First-principles data

At the GGA-PBEsol level, the (100) surface plane of tetragonal NiLaGeN (P4/nmm, No. 129) (3.8 Å film) shows an average DOS within approximately ±0.2 eV of the Fermi level of 0.253 states/eV per atom.

According to DFT-LDA, the (100) surface plane of tetragonal Pt2MnZr (I4/mmm, No. 139) (12.0 Å film) has an average DOS within approximately ±0.2 eV of the Fermi level of 0.925 states/eV per atom, a spin polarisation in the vicinity of the Fermi level of -35.76 % and a maximum atom-resolved spin moment of 4.022 μ_B.

At the MS-B86bl level, the (101) surface plane of tetragonal Mo3Nb2Ti (P4/mmm, No. 123) (12.0 Å film) shows an average DOS within approximately ±0.2 eV of the Fermi level of 1.073 states/eV per atom.

At the GGA-PBEsol level, a slab cut parallel to the (100) plane of Rh7V3 (about 13 Å thick ({110} on the underlying cubic axes), with Pt for the outermost Rh) shows an average DOS within approximately ±0.2 eV of the Fermi level of 0.925 states/eV per atom.

According to r²SCAN+SOC, the (100) surface plane of tetragonal MoVTa (P4/nmm, No. 129) (4.7 Å film) has an average DOS within approximately ±0.2 eV of the Fermi level of 0.971 states/eV per atom.

According to GGA-PBEsol, the (111) surface plane of AuCu3-type Pb3U (10.9 Å film) (remark: not the ground state; doubtful) has an average DOS within approximately ±0.2 eV of the Fermi level of 2.114 states/eV per atom, a spin polarisation in the vicinity of the Fermi level of 2.33 % and a maximum atom-resolved spin moment of 2.510 μ_B.

At the r²SCAN level, the (100) surface plane of tetragonal Ga2Zn2Sc (I4/mmm, No. 139) (3.9 Å film) shows an average DOS within approximately ±0.2 eV of the Fermi level of 0.428 states/eV per atom.

According to HSE, the (11-20) surface plane of rhombohedral Sn2Ni3Zr2 (R3m, No. 160) (4.3 Å film) has an average DOS within approximately ±0.2 eV of the Fermi level of 0.777 states/eV per atom.

According to optPBE-vdW, rhombohedral Sn4Ir3 (R-3m, No. 166) has an average DOS within approximately ±0.2 eV of the Fermi level of 0.422 states/eV per atom.

According to GGA-PBEsol, the (11-20) surface plane of trigonal CoMgK2H6 (P-3m1, No. 164) (8.6 Å film) has an average DOS within approximately ±0.2 eV of the Fermi level of 0.333 states/eV per atom.

According to r²SCAN+SOC, Y3Al (Pm-3m) has an average DOS within approximately ±0.2 eV of the Fermi level of 1.172 states/eV per atom and an average Fermi velocity of 3.144 10⁵ m/s.

According to r²SCAN+SOC, the (100) surface plane of tetragonal ZnNiHf2N (P4/nmm, No. 129) (6.8 Å film) has an average DOS within approximately ±0.2 eV of the Fermi level of 0.560 states/eV per atom.

At the GGA-PBEsol level, a slab cut parallel to the (111) plane of platinum (about 9 Å thick) shows an average DOS within approximately ±0.2 eV of the Fermi level of 1.873 states/eV per atom.

According to HISS, a (001) film of AuCuIn (about 14 Å thick (on the ordered crystal's own axes)) has an average DOS within approximately ±0.2 eV of the Fermi level of 0.244 states/eV per atom.

According to HSE, the (10-10) surface plane of hexagonal Cr2Mo (P63/mmc, No. 194) (4.1 Å film) has an average DOS within approximately ±0.2 eV of the Fermi level of 0.747 states/eV per atom.

According to HSE, the (010) surface plane of triclinic Bi5InMg6 (P-1, No. 2) (13.1 Å film) has an average DOS within approximately ±0.2 eV of the Fermi level of 0.176 states/eV per atom.

At the vdW-DF-cx level, the (11-20) surface of TaNbN2 (P-6m2) (4.4 Å film) shows an average DOS within approximately ±0.2 eV of the Fermi level of 0.810 states/eV per atom.

At the r²SCAN level, tetragonal Cu4Pt5Mo (P4/mmm, No. 123) shows an average DOS within approximately ±0.2 eV of the Fermi level of 0.697 states/eV per atom.

According to HSE12s, a (001) film of Ba2Sr2Zn (about 13 Å thick (on the ordered crystal's own axes), with Ca for the outermost Sr) has an average DOS within approximately ±0.2 eV of the Fermi level of 1.187 states/eV per atom.

At the HSE level, the (101) surface of Sr3Ti2O6 (I4/mmm) (7.6 Å film) shows an average DOS within approximately ±0.2 eV of the Fermi level of 0.368 states/eV per atom.

According to HSE, the (11-20) surface plane of trigonal In5AgNi2Pd2 (P3m1, No. 156) (6.6 Å film) (remark: doubtful) has an average DOS within approximately ±0.2 eV of the Fermi level of 0.396 states/eV per atom.

At the optPBE-vdW level, tetragonal Zn3La2Ba (P4/mmm, No. 123) shows an average DOS within approximately ±0.2 eV of the Fermi level of 0.897 states/eV per atom.

According to GGA-PBEsol, the (110) surface plane of tetragonal Cu5ScY4 (P4/mmm, No. 123) (9.6 Å film) has an average DOS within approximately ±0.2 eV of the Fermi level of 0.897 states/eV per atom.

At the AM05 level, the (010) surface plane of orthorhombic MoW2Nb (Immm, No. 71) (4.5 Å film) shows an average DOS within approximately ±0.2 eV of the Fermi level of 1.184 states/eV per atom.

According to r²SCAN+SOC, the (10-10) surface plane of hexagonal PdTiSi (P-62m, No. 189) (9.2 Å film) has an average DOS within approximately ±0.2 eV of the Fermi level of 0.806 states/eV per atom.

At the r²SCAN level, a (110) film of HfPtNiIn (about 9 Å thick) shows an average DOS within approximately ±0.2 eV of the Fermi level of 0.615 states/eV per atom.

According to DFT-LDA, a slab cut parallel to the (100) plane of FeCaC (about 12 Å thick (on the ordered crystal's own axes)) has an average DOS within approximately ±0.2 eV of the Fermi level of 0.571 states/eV per atom.

At the GGA-PBEsol level, the (110) surface plane of tetragonal Ir5W4Mg (P4/mmm, No. 123) (3.9 Å film) shows an average DOS within approximately ±0.2 eV of the Fermi level of 0.915 states/eV per atom.

At the HSE level, a slab cut parallel to the (110) plane of platinum silicide (about 8 Å thick, with Al for the outermost Si) shows an average DOS within approximately ±0.2 eV of the Fermi level of 0.302 states/eV per atom.

According to MS-B86bl, hexagonal AlPdTi (P63/mmc, No. 194) has an average DOS within approximately ±0.2 eV of the Fermi level of 0.721 states/eV per atom.

At the HSE level, the (001) surface plane of orthorhombic RuV11 (Immm, No. 71) (12.5 Å film) shows an average DOS within approximately ±0.2 eV of the Fermi level of 0.843 states/eV per atom.

At the r²SCAN+rVV10 level, the (001) surface plane of tetragonal MoNb2 (I4/mmm, No. 139) (19.4 Å film) shows an average DOS within approximately ±0.2 eV of the Fermi level of 0.931 states/eV per atom.